When TaNb₂MoCo₈ (No. 160) (+2% biaxial strain in the (0001) plane, other dimensions held) is calculated with PBEsol, the mean distance to the nearest neighbour is 2.458 Å, the shortest distance from Nb to its first shell of neighbours is 2.658 Å and the longest distance from Nb to its first shell of neighbours is 2.994 Å.
We ran LDA on BaZn₂As₂ (No. 62) (+3% uniaxial strain along [100], other dimensions held) and found that its mean distance to the nearest neighbour is 2.636 Å, its shortest distance from As to its first shell of neighbours is 2.476 Å and its longest distance from As to its first shell of neighbours is 2.579 Å.
We ran PBEsol on monoclinic CoGe (No. 12) (+3% shear strain between [010] and [100]) and found that its mean distance to the nearest neighbour is 2.355 Å, its shortest distance from Co to its first shell of neighbours is 2.332 Å and its longest distance from Co to its first shell of neighbours is 2.695 Å.
We ran PBE on a free-standing 2D crystal of BiSbSe₃ (-1.2% biaxial strain in its plane) and found that its mean distance to the nearest neighbour is 2.870 Å, its height between the outermost atoms is 7.058 Å, its shortest distance from Se to its first shell of neighbours is 2.811 Å and its longest distance from Se to its first shell of neighbours is 3.086 Å.
When GeBiGaTe₄ (No. 119) (on the lattice of GeBiSbTe4) is calculated with PBE, the mean distance to the nearest neighbour is 3.047 Å and the mean distance from the Ga site to its 6 nearest neighbours is 3.058 Å.
When ScTaO4 (P-4m2) (on the lattice of YTaO4) is calculated with PBE, the mean distance to the nearest neighbour is 2.035 Å and the mean distance from the Sc site to its 4 nearest neighbours is 2.082 Å.
When BaSnHf2O6 (Pmm2) (+1.6% biaxial strain in the (001) plane, other dimensions held) is calculated with r²SCAN, the mean distance to the nearest neighbour is 2.173 Å, the shortest distance from O to its first shell of neighbours is 2.006 Å and the longest distance from O to its first shell of neighbours is 2.168 Å.
When Hf3Zr3C4 (P3m1) (on the lattice of Hf3Ti3C4) is calculated with r²SCAN, the mean distance to the nearest neighbour is 2.209 Å and the mean distance from the Zr site to its 3 nearest neighbours is 2.199 Å.